According to r2SCAN, Ba2Au3Al4Ge in P-4m2 has a mean Bader charge (Ba) of 1.25 e, a mean Bader charge (Au) of -2.24 e, a mean Bader charge (Al) of 1.38 e and a mean Bader charge (Ge) of -1.26 e. According to r2SCAN+U, CrRuF6 in R-3 has a mean Bader charge (Cr) of 2.07 e, a mean Bader charge (Ru) of 1.89 e and a mean Bader charge (F) of -0.66 e. At the r2SCAN+rVV10 level, NbTe<sub>3</sub> in #63 shows a mean Bader charge (Nb) of 1.24 e and a mean Bader charge (Te) of -0.41 e. At the r2SCAN level, SrCa<sub>6</sub>Rh in #15 shows a mean Bader charge (Sr) of 0.40 e, a mean Bader charge (Ca) of 0.58 e and a mean Bader charge (Rh) of -3.86 e. At the r2SCAN level, Li<sub>5</sub>IrO<sub>6</sub> in #12 shows a mean Bader charge (Li) of 0.90 e, a mean Bader charge (Ir) of 2.39 e and a mean Bader charge (O) of -1.15 e. According to r2SCAN+U, CsMoF<sub>6</sub> in #71 has a mean Bader charge (Cs) of 0.97 e, a mean Bader charge (Mo) of 3.01 e and a mean Bader charge (F) of -0.66 e. At the r2SCAN level, Sc<sub>2</sub>IrCu in #123 shows a mean Bader charge (Sc) of 1.58 e, a mean Bader charge (Ir) of -1.87 e and a mean Bader charge (Cu) of -1.29 e. According to r2SCAN+U, TlSrNpBr<sub>6</sub> in #163 has a mean Bader charge (Tl) of 0.75 e, a mean Bader charge (Sr) of 1.60 e, a mean Bader charge (Np) of 2.01 e and a mean Bader charge (Br) of -0.73 e.